Simulation summary

Formula; Symmetry; Case; Method; Remark; Result
InGaZnO4; P2/m; Mg on Zn's site next to Zn on Ga's site, Ga and Zn ordered in rows, charge -1, atom: Zn with 5 O at 1.98 to 2.34 Å, part of the defect; PBEsol ΔSCF on r2SCAN geometries; such values missed their lab check, which had only other elements; change in zinc 2p binding energy from its perfect-crystal value -0.51 eV
GaMe2Cl adsorbed on α-cristobalite SiO2(101) with 4.9 single silanols per nm²; -; coverage 0.61 per nm², intact; HSE06-D3//r2SCAN+rVV10; "the same calculation in r2SCAN+rVV10 missed its lab check; counts from the monomer, though the vapour can be largely dimers"; energy of adsorption, negative when adsorption is favorable -1.18 eV